Computed values

With transition-state theory on RPBE//r²SCAN+rVV10, we obtain for the etch step (*Si)SiHCl2 + H2O(g) → *SiH + SiHCl2(OH)(g) (H2O breaking the last Si-Si back bond) on H-Si(111) surface with each top Si atom singly terminated (1.15 nm² surface cell) (remark: r2SCAN+rVV10 missed its lab check on barriers) a log10 of the reaction rate per free site in s⁻¹ from the gas phase at 1 Torr and 25 °C of -22.6, a log10 of the reaction rate per free site in s⁻¹ from the gas phase at 1 Torr and 250 °C of -11.9 and a log10 of the reaction rate per free site in s⁻¹ from the gas phase at 1 Torr and 600 °C of -6.1.
Calculations on the reaction O-H* + SiH3(NMe2) → O-SiH3* + HNMe2 (first ligand exchange) on amorphous SiO2 with a surface OH concentration of 4.1 per nm² (1.45 nm² surface cell) with transition-state theory on r²SCAN+rVV10 (remark: this method missed its lab check on barriers; a lower path may exist; one patch of a glass that a learned potential made; the products lie above the transition state) yield a log10 of the reaction rate per free site in s⁻¹ from the gas at 1 Torr and 400 °C of 4.2, a log10 k_ads→TS (k in s⁻¹) at 100 °C of 10.5, a log10 k_ads→TS (k in s⁻¹) at 200 °C of 10.7, a log10 k_ads→TS (k in s⁻¹) at 300 °C of 10.9 and a log10 k_ads→TS (k in s⁻¹) at 400 °C of 11.0.
Calculations on the reaction Si-H* + GaMe3 → Si-GaMe2* + CH4 (ligand exchange on a hydrogen-ended surface) on Si0.5Ge0.5(100)-(2×1) slab whose dimer atoms each carry one H (1.22 nm² surface cell) with transition-state theory on ωB97M-V//r²SCAN+rVV10 with a CCSD(T) cluster correction (remark: not checked against measurements; one random arrangement of the alloy) yield a log10 of the reaction rate per free site in s⁻¹ from the gas at 1 Torr and 100 °C of -11.2, a log10 of the reaction rate per free site in s⁻¹ from the gas at 1 Torr and 200 °C of -8.8, a log10 of the reaction rate per free site in s⁻¹ from the gas at 1 Torr and 300 °C of -7.3, a log10 of the reaction rate per free site in s⁻¹ from the gas at 1 Torr and 400 °C of -6.1, a log10 k_ads→TS (k in s⁻¹) at 100 °C of -5.5 and a log10 k_ads→TS (k in s⁻¹) at 200 °C of -1.7.